Q: What does r²SCANh give for NbSn$_{16}$Ca$_{7}$O$_{32}$ (#8)?
A: The ρ is 5.46 g/cm³ and the energy relative to competing phases is 168 meV/atom.

Q: What does evGW0 give for AgAsO3 (R-3)?
A: The calculated band-gap energy is 2.7 eV.